Computed values

According to PBEsol, the trigonal Hf-Nb compound HfNb₂ (112̄0) surface (No. 164) (slab thickness = 7.1 Å) has a surface energy of 2.07 J/m2.